Formula; Space group; System; Functional; Remark; Result; measured
tetragonal MgZn2O3; I-4m2; -; rigid-ion Morse (force field); -; lowest optical phonon at the zone centre (negative if imaginary) 139.7 cm⁻¹; -
tetragonal ordered PbHf0.5Zr0.5O3; P4/mmm; external pressure of 6 GPa; PBEsol; -; change in volume -3.138 %; -
rhombohedral ZrNb5N6; R32; +3% (10-10) biaxial strain; r2SCAN; doubtful: the average over energy may be far from the value at the Fermi level itself, and can even change the other way; density of states within about 0.4 eV of the Fermi level 0.277 states/eV per atom; -
orthorhombic TiSi2O6; C222; -2.25% (100) biaxial strain; rigid-ion Morse (force field); -; volume 15.2 Å³/atom; -
tetragonal CsScBr2Cl; P4/mmm; +1.5% (110) biaxial strain; rev-vdW-DF2; -; "density of states within about 0.2 eV of the Fermi level 0.601 states/eV per atom; energy relative to the unstrained cell 2.081 meV/atom; mean in-plane stress, positive in tension 0.859 GPa"; -
tetragonal Co3Pt2Ni3; P4mm; -; PBE; -; net magnetic moment 1.00 μB/atom; -
monoclinic TiWO5; Pm; -2% (001) biaxial strain; r2SCAN; doubtful: two programs disagree under PBEsol; energy relative to the unstrained cell 14.62 meV/atom; -
PbZnS2; P-6m2; -; MACE-MPA-0 (machine-learned potential); -; volume 27.6 Å³/atom; -
zincblende BP; F-43m; -1.5% uniaxial strain parallel to [111]; GFN1-xTB (tight binding); -; computed band gap 1.98 eV; unstrained BP (adamantine, F-43m): band gap = 2.0 eV (300 K)
trigonal InAl2Sb3; P3m1; -; WC; -; computed smallest direct gap 0.622 eV; -
HfO2; P42/mnm; on the lattice of RuO2; PBE; -; "mean distance to the nearest neighbour 1.953 Å; mean distance from the Hf site to its 6 nearest neighbours 1.982 Å"; -
half-Heusler TaFeSb; -; under biaxial strain of +1% in the (001) plane, other dimensions fixed; GLLB-SC; -; hole mass (harmonic mean over directions) 0.952 m_e; -
trigonal ZrAlMo4N6; P-3m1; -; r²SCAN+rVV10; -; density of states within about 0.4 eV of the Fermi level 0.345 states/eV per atom; -
orthorhombic PtPdZn2; Pmmm; -1% (001) biaxial strain; PBEsol; -; volume 13.7 Å³/atom; -
tetragonal SiSe2; I-42d; in the unit cell of SiS2; PBEsol; -; mean electron effective mass 0.38 m_e; -
rhombohedral CuTaO3; R-3c; external pressure of 4 GPa; LDA; -; volume 10.5 Å³/atom; -